DFT results

Within TASK, O vacancy near the amorphous Al₂O₃/amorphous SiO₂ interface (1.2 Å into the amorphous Al2O3 from interface 1) (remark: one site in one model; a nearby site is lower; a lower state of another sort isn't counted; includes a wider rearrangement of the stack; a lower structure may be missing; the same calculation in HSE06 missed its lab check) is found to have a defect level (+2/0) above E_V of a-Al₂O₃ of 3.52 eV.